Compound  Symmetry  System  Functional  Remark  Result
hexagonal lanthanum oxide  -  substitutional Mn on the La site (Mn$_{La}$), charge +1, spin 3/2, about Cs symmetry, nucleus: La with 7 O at 2.35 to 2.71 Å, 4.02 Å from the atom with the most spin, mean of 2 alike  HSE06 hybrid DFT  this charge is never the stable one  net spin on the atom (in its Voronoi cell) 0.005 electrons; net p spin on the atom (in its PAW sphere) 0.001 electrons; net d spin on the atom (in its PAW sphere) 0.003 electrons; net f spin on the atom (in its PAW sphere) 0.001 electrons
monoclinic gallium oxide  -  substitutional Ir on the Ga site (Ir$_{Ga}$), charge +1, spin 1/2, on the Ga site with 6 O at a mean 2.00 Å, about Cs symmetry, nucleus: Ir with 6 O at 1.95 to 2.04 Å, part of the defect and with the most spin  HSE06 hybrid DFT  -  net spin on the atom (in its Voronoi cell) 0.711 electrons; net s spin on the atom (in its PAW sphere) 0.048 electrons; net p spin on the atom (in its PAW sphere) 0.004 electrons; net d spin on the atom (in its PAW sphere) 0.709 electrons
monoclinic ZrO2  P21/c  F on O's site next to Ti on Zr's site, charge 0, spin 1/2, on the O site with 3 Zr at a mean 2.09 Å, about C1 symmetry, nucleus: F with 1 Ti at 2.14 Å and 2 Zr at 2.18 to 2.28 Å, part of the defect, 2.14 Å from the atom with the most spin  PBEsol on HSE06 geometries  -  net spin on the atom (in its Voronoi cell) 0.015 electrons
zinc-blende SiGe  F-43m  Zn on Si's site, an ordered alloy, charge 0, spin 1, about C3v symmetry, nucleus: Si with 4 Ge at 2.40 to 2.41 Å, 2.4 Å from the atom with the most spin, mean of 6 alike  HSE06 hybrid DFT  probably depends on the cell's size  net spin on the atom (in its Voronoi cell) 0.035 electrons; net p spin on the atom (in its PAW sphere) 0.013 electrons; net d spin on the atom (in its PAW sphere) 0.002 electrons
4H-silicon carbide  -  complex formed by substitutional Cl on the C site and substitutional vanadium on the Si site, 4H polytype, charge -1, spin 3/2, on the hexagonal site of C and the hexagonal site of Si, about Cs symmetry, nucleus: Si with 4 C at 1.85 to 1.90 Å, 2.78 Å from the atom with the most spin, mean of 2 alike  PBEsol on HSE06 geometries  -  net spin on the atom (in its Voronoi cell) 0.066 electrons
diamond cubic Si  Fd-3m  Bi on Si's site next to interstitial Si, charge 0, spin 1/2, about Cs symmetry, nucleus: Bi with 5 Si at 2.53 to 3.06 Å, part of the defect and with the most spin  DD-PBE0 on HSE06 geometries  -  net spin on the atom (in its Voronoi cell) 0.348 electrons
HfZrO4  Pc  S on O's site, polar orthorhombic phase, Hf and Zr in alternate (001) planes, charge +3, spin 1/2, on the O site with 2 Hf and 1 Zr at a mean 2.11 Å, about C1 symmetry, nucleus: Hf with 7 O at 2.06 to 2.35 Å and 1 S at 2.97 Å, 2.97 Å from the atom with the most spin  r2SCAN on HSE06 geometries  this charge is never the stable one  net spin on the atom (in its Voronoi cell) 0.001 electrons
gallium arsenide (GaAs)  -  substitutional Cr on the Ga site (Cr$_{Ga}$), charge 0, spin 3/2, about C3v symmetry, nucleus: Ga with 4 As at 2.44 to 2.45 Å, 4.1 Å from the atom with the most spin, mean of 3 alike  HSE06 hybrid DFT  -  net spin on the atom (in its Voronoi cell) 0.016 electrons; net s spin on the atom (in its PAW sphere) 0.008 electrons; net p spin on the atom (in its PAW sphere) 0.012 electrons; net d spin on the atom (in its PAW sphere) -0.001 electrons
gallium phosphide (GaP)  -  O-vacancy pair (O$_{P}$–Va$_{Ga}$), charge -1, spin 1/2, about C1 symmetry, nucleus: P with 3 Ga at 2.33 to 2.37 Å, with the most spin  DD-PBE0 on HSE06 geometries  -  net spin on the atom (in its Voronoi cell) 0.358 electrons
aluminum nitride (AlN)  -  Ca-Y pair (Ca$_{Al}$–Y$_{Al}$), charge +1, spin 1, about Cs symmetry, nucleus: Y with 5 N at 2.13 to 2.96 Å, part of the defect, 4.67 Å from the atom with the most spin  r2SCAN on HSE06 geometries  -  net spin on the atom (in its Voronoi cell) 0.001 electrons
monoclinic hafnium oxide  -  Sr-W pair (Sr$_{Hf}$–W$_{Hf}$), charge -1, spin 1/2, about C1 symmetry, nucleus: Hf with 7 O at 2.03 to 2.24 Å, 3.55 Å from the atom with the most spin  PBEsol on HSE06 geometries  -  net spin on the atom (in its Voronoi cell) 0.001 electrons
magnesium oxide (MgO)  -  substitutional Re on the Mg site (Re$_{Mg}$), charge +1, spin 1, about D4h symmetry, nucleus: Mg with 6 O at 2.06 to 2.15 Å, 3.02 Å from the atom with the most spin, mean of 8 alike  r2SCAN on HSE06 geometries  -  net spin on the atom (in its Voronoi cell) 0.003 electrons
diamond-cubic Ge  Fd-3m  Cr on Ge's site, at the measured lattice, charge -1, spin 3/2, about C3v symmetry, nucleus: Ge with 4 Ge at 2.43 to 2.45 Å, 6.12 Å from the atom with the most spin, mean of 3 alike  HSE06 hybrid DFT  may be spin-contaminated; sensitive to the k-mesh  net spin on the atom (in its Voronoi cell) 0.004 electrons; net s spin on the atom (in its PAW sphere) 0.002 electrons; net p spin on the atom (in its PAW sphere) 0.001 electrons
C  Fd-3m  Y on C's site, charge 0, spin 1/2, about Cs symmetry, nucleus: Y with 12 C at 1.94 to 2.65 Å, part of the defect, 1.94 Å from the atom with the most spin  r2SCAN on HSE06 geometries  -  net spin on the atom (in its Voronoi cell) 0.118 electrons
cassiterite (tin dioxide)  -  substitutional Sc on the Sn site (Sc$_{Sn}$), charge +1, spin 1, about C2v symmetry, nucleus: Sn with 6 O at 2.01 to 2.18 Å, 2.18 Å from the atom with the most spin, mean of 2 alike  HSE06 hybrid DFT  -  net spin on the atom (in its Voronoi cell) -0.006 electrons; net s spin on the atom (in its PAW sphere) -0.003 electrons; net p spin on the atom (in its PAW sphere) -0.006 electrons; net d spin on the atom (in its PAW sphere) -0.003 electrons; net f spin on the atom (in its PAW sphere) 0.001 electrons
zircon-type hafnium silicate  -  B-vacancy pair (B$_{Si}$–Va$_{O}$), charge +2, spin 1/2, about Cs symmetry, nucleus: Si with 4 O at 1.62 to 1.63 Å, 3.34 Å from the atom with the most spin, mean of 2 alike  HSE06 hybrid DFT  -  net spin on the atom (in its Voronoi cell) -0.001 electrons; net p spin on the atom (in its PAW sphere) -0.001 electrons